First-principles data

Calculations on SiHI* → SiH* + I* on the Ni/Si-terminated NiSi(010) surface (lattice parameters b < a < c) with rev-vdW-DF2 (remark: not checked against measurements) yield a reaction energy (each species adsorbed separately) of -0.34 eV.

Calculations on an O atom (bonded to 3 Al at 1.75 to 2.01 Å; 2.0 Å into the amorphous Al2O3 from the interface) in a stack of orthorhombic Hf0.5Zr0.5O2(100) on amorphous Al2O3 with HSE06 hybrid DFT (remark: one small model of the interface; the alloy is an ordered stand-in) yield an intrinsic-atomic-orbital (IAO) charge of O (ground state) of -0.89 e.

Calculations on the reaction SiMe3(NMe2) → SiMe3* + NMe2* (with further changes of bonds; SiMe3(NMe2) = (dimethylamino)trimethylsilane) on hydroxylated (0001) surface of hexagonal La2O3 with 10.0 OH groups per nm² (1.20 nm² supercell) with r²SCAN+rVV10 (remark: this method missed its lab check on barriers; the slab has a lower form; the surface has many forms, and lower ones may exist) yield an activation barrier (from the adsorbed state) of 1.05 eV and a transition-state energy (relative to the separated reactants) of 0.25 eV.

With PBEsol ΔSCF on r²SCAN+rVV10 geometries, we obtain for an I atom (bonded to Ta of the surface) of reacted SiH2I2 (split into H2ISi (on Ta) and I (on Ta)) on distorted form of the adsorbate-free c-TaN(100) surface (adsorbed at a surface density of 0.65 × 10¹⁴ per cm²) (remark: not checked against measurements; the thin slab distorts; the surface is metastable, as it has a lower form; the slab is probably too thin, so it may be 0.4 eV off; other products may be lower) a core-level I 3d5/2 binding-energy shift (relative to I bonded to Si in gaseous SiH2I2, after adding the adsorbate-free surface's work function) of -3.65 eV.

With HSE06 + one-dimensional multiphonon theory, we obtain for Nb substituting for Si in β-Si3N4 (total magnetic moment 2 μB for q = -1 and 1 μB for q = -2) (remark: such values missed their lab check badly, and real capture can be far faster) a direct multiphonon capture cross-section at 300 K (electron capture at charge -1) of 2.9e-17 cm², a direct multiphonon capture cross-section at 150 K (electron capture at charge -1) of 4.6e-18 cm², a direct multiphonon capture cross-section at 450 K (electron capture at charge -1) of 6.2e-17 cm², a direct multiphonon capture coefficient at 300 K (electron capture at charge -1) of 3.9e-10 cm³/s and an activation energy of the capture cross-section near 300 K (electron capture at charge -1) of 0.06 eV.

With DFT (PBEsol), we obtain for polar orthorhombic (Pca21) Hf0.5Zr0.5O2 with Sn on 6.25% of the cation sites (fully relaxed, one Hf15Zr15Sn2O64 SQS, uniform shift-across (SA) switching path through Pbcm, O passing through the cation planes) (remark: not checked against measurements) a switching barrier of 151.6 meV per formula unit, an energy of the reversed state relative to the start, with the dopants left in place of 0.5 meV per formula unit and a spontaneous polarization (half the charge switched along c) of 68.6 μC/cm².

With ωB97M-V/SMD//B3LYP-D4 with 12 explicit outer waters, we obtain for the ligand exchange [In(H2O)6]³⁺ + F⁻ → [InF(H2O)5]²⁺ + H2O in water (remark: this method missed its lab check; the method's mean absolute error on like measurements is 1.8 log units) a log10 of the binding constant at 25 °C of 5.2 and a standard Gibbs energy of reaction at 25 °C of -29.9 kJ/mol.

Calculations on a single Ca atom adsorbed on unsupported monolayer h-BN with an O-substituted B vacancy (3 rim sites occupied by O) (TS for passing through the sheet) with r²SCAN+rVV10 yield a deformation energy of the sheet of 7.83 eV.

Calculations on 2H-MoS2 (space group P63/mmc) with As replacing 1% of the S atoms (3.7×10²⁰ cm⁻³) (bulk layered host at its undoped r2SCAN+rVV10 lattice constants, regularly spaced neutral dopants, without spin-orbit effects) with LAK on r²SCAN+rVV10 geometries (remark: not checked against measurements) yield an energy of the conduction valley at K relative to the band edge (undoped host) of 0.038 eV and a change on doping in the energy of the conduction valley at K relative to the band edge of 0.006 eV.

With PBEsol on HSE06 geometries, we obtain for a Si vacancy (charge -2; 4.8 Å into the Si0.75Ge0.25 from the interface; nearest its centre are Ge at 1.8 Å, Si at 2.1 Å and Si at 2.1 Å) in a stack of SiO2 on the (001) surface of Si0.75Ge0.25 constrained in plane to the silicon lattice (remark: atoms' shifts narrowly missed their lab check; one small model of the interface; the alloy is an ordered stand-in) an initial-state Ge 2p binding-energy shift caused by the defect (one atom 1.8 Å from the defect's centre) of -0.99 eV, an initial-state Si 2p binding-energy shift caused by the defect (one atom 2.1 Å from the defect's centre, the lower in value of 2 sorts there) of -0.50 eV, an initial-state Si 2p binding-energy shift caused by the defect (one atom 2.1 Å from the defect's centre, the higher in value of 2 sorts there) of 0.14 eV, an initial-state Si 2p binding-energy shift caused by the defect (one atom 2.2 Å from the defect's centre) of -0.69 eV, an initial-state Si 2p binding-energy shift caused by the defect (one atom 3.1 Å from the defect's centre) of -0.64 eV and an initial-state Si 2p binding-energy shift caused by the defect (one atom 3.6 Å from the defect's centre) of -0.41 eV.

Calculations on the gas-phase reaction TiBr4 → TiBr3 + Br with rev-vdW-DF2//PBE0-D3(BJ) (remark: not checked against measurements) yield a reaction enthalpy at 298 K of 352.5 kJ/mol.

With DFT-LDA, we obtain for wz-AlN with a cation-site Sc concentration of 41.7% ((0001) film, biaxial strain ε = 0%, one quasi-random cation arrangement in an Al28Sc20N48 cell) (remark: the same calculation in r2SCAN+rVV10 missed its lab check; functionals disagree widely) an electromechanical coupling kt² of 39.7 %.

Calculations on the reaction Ru(C2H5)Cp(CO)2* + O* → Ru(C2H4)Cp(CO)2* + OH* on Ru(0001) precovered with 5.0 O per nm² (surface cell area 1.59 nm²) with r²SCAN+rVV10//rev-vdW-DF2 (remark: the same calculation in rev-vdW-DF2 missed its lab check on clean surfaces' barriers) yield an activation barrier from the separately adsorbed reactants of 1.58 eV.

With DD-PBE0, we obtain for one N atom replacing one O atom in amorphous In-Ga oxide (In:Ga atomic ratio 3:1) (O site with Ga–O = 1.85 Å and In–O = 2.17, 2.31, 2.32 Å before defect formation, EF = E_CBM, chemical potentials from ½N2 and ½O2) (remark: a learned potential made the glass; not checked against measurements, and a related check on crystals missed; a single hole may be bound too weakly; one site in one model; includes a lasting rearrangement of the glass) a formation energy (charge 0) of 4.58 eV.

With rev-vdW-DF2//r²SCAN+rVV10, we obtain for the etch step (*Si)2(*SiH)SiF + HF(g) + H2O(g) → (*Si)(*SiH)SiF2 + *SiH + H2O(g) (HF breaking the Si-Si back bond, with H2O as the proton's relay; biaxially strained by -2%) on H-terminated Si(100)-(2×1) (one H per dimer atom) (1.14 nm² surface cell) (remark: r2SCAN+rVV10 missed its lab check on barriers; a higher saddle may lie on the way; the saddle covers only a later part of the step) an activation barrier (from the adsorbed state) of 1.28 eV and a transition-state energy (relative to the separated reactants) of 0.46 eV.

With harmonic transition-state theory on RPBE//rev-vdW-DF2, we obtain for CH3N(CH2)CHCN(CH2)CH3(ads) → CH3N(CH2)CCHN(CH2)CH2(ads) + H(ads) on Ni-terminated δ-Ni2Si(100) (axes b < a < c) (remark: the barrier may be too low, as DFT didn't follow the whole path) a log10 of the forward rate constant in s⁻¹ (200 °C) of 2.0, a log10 of the forward rate constant in s⁻¹ (300 °C) of 3.8, a log10 of the forward rate constant in s⁻¹ (400 °C) of 5.0 and a log10 of the backward rate constant in s⁻¹ (300 °C, per site at unit coverages) of 7.1.

Calculations on an S atom (bonded to 2 H, and to Ir of the surface) of intact adsorbed H2S on Ir(111), with a quarter layer of O in fcc hollows (2×2) (coverage 0.98 per nm²) with PBEsol ΔSCF on r²SCAN+rVV10 geometries (remark: not checked against measurements) yield a core-level S 2p3/2 binding-energy shift (relative to S bonded to 2 H in gaseous H2S, after adding the adsorbate-free surface's work function) of -0.69 eV.

Calculations on the sublimation Zr2(C6H15NSi)2(NMe2)4(s) → Zr2(C6H15NSi)2(NMe2)4(g) (C6H15NSi has SMILES CC(C)(C)[Si](C)(C)[N-2]) (molecular crystal, space group P21/c, 2 formula units per primitive cell) with r²SCAN+rVV10//rev-vdW-DF2 (remark: the same calculation in rev-vdW-DF2 missed its lab check on differences between like compounds) yield a static sublimation energy (no vibrations) of 162.1 kJ/mol and a sublimation enthalpy at 298 K of 158.9 kJ/mol.

With HSE06 on r²SCAN geometries, we obtain for an O atom (bonded to 2 In and 1 Ga at 1.83 to 2.12 Å) in amorphous InGaZnO4 generated with a cooling rate of 270 K/ps (pristine structure from quench run 2) (remark: such values missed their lab check; a learned potential made the glass) a quadrupole coupling C_Q of ¹⁷O of 4.95 MHz.

With r²SCAN+rVV10, we obtain for SiCl4 adsorbed on bare zinc-blende ZnS(110) (coverage 0.82 per nm², intact) (remark: at best metastable, as a reacted form is lower in r2SCAN+rVV10) a shortest bond from adsorbate Cl to surface Zn of 2.87 Å and a largest change in Si-Cl bond length on adsorption of 0.017 Å.

With RPBE-D3//r²SCAN+rVV10, we obtain for MoCl5 adsorbed on hydroxylated monoclinic HfO2(-111), with 2.3 terminal OH, 2.3 bridging OH and 2.3 H2O per nm² (coverage 0.76 per nm², intact) (remark: not checked against measurements; partly dissociated, with a bond stretched by over 18%; a bond of the surface opens) an adsorption energy (negative if bound) of -2.66 eV.

Calculations on the aqueous cleavage of the Si-C bond of Si(OH)3-CH2Cl (a cluster model of a low-k film, as made or after a plasma) by water (3 additional explicit water molecules, pure water, associative mechanism) with ωB97M-V/SMD//B3LYP-D4 (remark: this method missed its lab check) yield a Gibbs energy barrier at 25 °C (largest rise from the reactants or any minimum reached first) of 170.8 kJ/mol and a log10 of the Eyring rate per bond in s⁻¹ (25 °C, in pure water) of -17.1.

Calculations on the gas-phase dissociative ionization e⁻ + SiEt(OMe) → SiEt⁺ + OCH3 + 2 e⁻ with r²SCAN-D4//ωB97X-D3(BJ) (remark: not checked against measurements) yield a thermochemical threshold energy at 0 K of 11.30 eV.

With transition-state theory on optB88-vdW//r²SCAN+rVV10, we obtain for the reaction SiMe3(OMe) → SiMe3* + OMe* (SiMe3(OMe) = methoxytrimethylsilane) on bare Mo(110) (1.12 nm² cell, gas at 10 Pa) (remark: r2SCAN+rVV10 missed its lab check on sticking probabilities) a log10 of the rate constant of the reaction from the adsorbed state in s⁻¹ (250 °C) of 5.9.

With harmonic transition-state theory on rev-vdW-DF2, we obtain for the reaction MoCp2* → Mo(Cp)* + (Cp)* on Si-terminated Mo3Si(110) (remark: this method missed its lab check on barriers) a log10 of the forward rate constant in s⁻¹ (200 °C) of 10.3, a log10 of the forward rate constant in s⁻¹ (300 °C) of 10.8, a log10 of the forward rate constant in s⁻¹ (400 °C) of 11.2 and a log10 of the backward rate constant in s⁻¹ (300 °C, per site at unit coverages) of 0.6.

Calculations on oxygen on the nitrogen sublattice at a threading edge dislocation with b = 1/3⟨11-20⟩ in GaN in #186 (Burgers vector 1/3⟨11-20⟩, line along [0001], glide plane (1-100), core structure: 5/7 ring, one defect per 10.4 Å of line) with r2SCAN meta-GGA yield a distance from O to its nearest atom (in the bulk, charge +1) of 2.03 Å and a Löwdin charge of O (in the bulk, charge +1) of -0.66 e.

Calculations on C substituting for O in WO3 in #14 (4e site, 2-fold W coordination, ⟨d⟩ = 1.97 Å) with HSE06 hybrid DFT (remark: not converged with the cell's size; a lower state may be missing; an unsure finite-size correction; the host's gap is unsure) yield a transition level above valence band (+6/+5) of 2.62 eV and a transition level below conduction band (+6/+5) of 0.49 eV.

Calculations on an O atom (bonded to 2 In, 1 Ga and 1 Zn at 1.86 to 2.41 Å) in amorphous In-Ga-Zn-O (In:Ga:Zn = 5:1:3) (pristine structure from quench run 4) with HSE06 on r²SCAN geometries (remark: such values missed their lab check; a learned potential made the glass) yield a quadrupole coupling C_Q of ¹⁷O of -3.81 MHz.

With scalar-relativistic MP2, we obtain for a two-atom system of uncharged Ne and Ni in free space (lowest-energy electronic solution found, classical scattering integral over the repulsive part of the pair potential, energy as ECM) (remark: not checked against measurements; less sure, as one determinant describes the pair poorly) a momentum-transfer cross section (at 100 eV) of 2.50 Å², a momentum-transfer cross section (at 300 eV) of 1.42 Å², a momentum-transfer cross section (at 1000 eV) of 0.678 Å² and a momentum-transfer cross section (at 3000 eV) of 0.315 Å².

Calculations on Cl substitution for Si at the (131) TB of C54 TiSi2 (on the Si site 0.5 Å from the boundary plane, 1 solute atom per 0.73 nm², a < b < c setting) with r2SCAN meta-GGA (remark: not checked against measurements) yield a segregation energy from a substitutional site in bulk TiSi2 (negative if bound) of -0.36 eV.

Calculations on an adlayer of NO on Al-terminated Al3Ti(110) (1.4 nm² cell) with rev-vdW-DF2 yield a work function (0.7 per nm²) of 4.29 eV and a mean Bader charge per adsorbate (0.7 per nm²) of -2.32 e.

Calculations on the gas-phase dissociation SbCl2(SMe) → SbCl(SMe) + Cl with CCSD(T)//ωB97X-D3(BJ) (remark: not checked against measurements) yield a bond dissociation energy at 0 K of 3.38 eV.